Simulation summary

HSE06 ΔSCF on r2SCAN geometries predicts that an O atom (of a hydroxyl; neighbours In at 2.19 Å (which has 6 O), In at 2.20 Å (5 O), In at 2.29 Å (5 O); H at 0.997 Å; 1.0 Å from the defect) at interstitial H (charge +1; as a hydroxyl; nearest metals In at 2.5 Å, In at 2.7 Å, In at 2.7 Å, Zn at 2.7 Å and Ga at 2.7 Å) in amorphous InGaZnO4 generated with a cooling rate of 3 K/ps (remark: a learned potential made the glass; without the cell's charged background, about 0.2 eV higher per unit of positive charge) has a core-level O 1s binding-energy shift (relative to its element's mean in the defect-free film) of 1.64 eV.